With r2SCAN, we obtain for platinum silver boride (Pt₆AgB₃) [Cm] a colour CIELAB (L*) of 79, a colour CIELAB (a*) of 1, a colour CIELAB (b*) of 2 and a colour CIELAB (C*) of 3.

Calculations on intermetallic BaLaAg₂ [P4/mmm] with r2SCAN yield an interband ε2 (0.5 eV) of 46, an interband ε2 (0.75 eV) of 32, an interband ε2 (1 eV) of 15, an interband ε2 (1.25 eV) of 9.4, an interband ε2 (1.5 eV) of 8.6 and an interband ε2 (2 eV) of 11.

Calculations on intermetallic NiRh₁₄Al [P4/mmm] with r2SCAN yield a plasma frequency of 4.95 eV, a rms Fermi velocity of 3.40 ×10⁵ m/s, a resistivity times mean free path of 7.84 ×10⁻¹⁶ Ω m², a lowest plasma frequency of 4.12 eV, a highest plasma frequency of 5.32 eV and a resistivity times mean free path along best axis of 7.03 ×10⁻¹⁶ Ω m².

Calculations on Hf2ZrO [Pnna] with r2SCAN yield a mean Bader basin volume (Hf) of 20.7 Å³, a mean Bader basin volume (Zr) of 18.1 Å³ and a mean Bader basin volume (O) of 10.3 Å³.

With r²SCAN+U, we obtain for potassium lithium uranium oxide (KLi₆UO₆) [R3̄m] an electron density of states mass of 6.3 m_e, an effective density of conduction states at 300 K of 4e+20 per cm³, a distance to the next conduction band of its spin of 0.02 eV, a distance to the conduction bottom of the other spin of 0.18 eV, a hole density of states mass of 20 m_e and an effective density of valence states at 300 K of 2.3e+21 per cm³.

With r2SCAN, we obtain for intermetallic Ti₆AlBi [Amm2] a mean Bader basin volume (Ti) of 14.9 Å³, a mean Bader basin volume (Al) of 23.2 Å³ and a mean Bader basin volume (Bi) of 29.5 Å³.

Calculations on SrPu(BO₃)₂ [R3̄] with r2SCAN yield an energy of formation of -3.1 eV/atom.

With r2SCAN, we obtain for ytterbium copper tungsten oxide (YbCuW₂O₈) [P2/c] a mean Bader basin volume (Yb) of 12.8 Å³, a mean Bader basin volume (Cu) of 10.8 Å³, a mean Bader basin volume (W) of 9.1 Å³ and a mean Bader basin volume (O) of 13.0 Å³.

With r2SCAN, we obtain for Sr8Mn2FeN8 [C2/m] a states at the Fermi level of 0.21 per eV per atom.

With r²SCAN+rVV10, we obtain for Rb₂RuI₂Cl₄ [C2/m] a volume of 31 Å³/atom.

With r2SCAN, we obtain for KHgScF6 [P-31c] a mean Bader basin volume (K) of 20.9 Å³, a mean Bader basin volume (Hg) of 19.5 Å³, a mean Bader basin volume (Sc) of 8.2 Å³ and a mean Bader basin volume (F) of 17.6 Å³.

Calculations on LaAgOSe [P4/nmm] with r2SCAN yield a mean electron mass of 0.32 m_e.

Calculations on BaCa2Ti2H14 [I4/mmm] with r2SCAN yield a quadrupole coupling size (Ca) of 0.269 MHz, a highest NQR line (Ca) of 0.058 MHz, a field gradient Vzz (Ti) of -3.23 ×10²¹ V/m², a field gradient's asymmetry (Ti) of 0.00, a quadrupole coupling size (Ti) of 19.3 MHz and a highest NQR line (Ti) of 4.13 MHz.

Calculations on intermetallic Ru₄PdGa₅ [P4/mmm] with r2SCAN yield an energy of formation of -0.4 eV/atom.

With r2SCAN, we obtain for intermetallic LaCuZn₃ [Cmcm] a colour CIELAB (L*) of 83, a colour CIELAB (a*) of 3, a colour CIELAB (b*) of 1 and a colour CIELAB (C*) of 3.

Calculations on barium iridium boride (BaIr₂B₂) [I4/mmm] with r2SCAN yield a states at the Fermi level of 0.23 per eV per atom.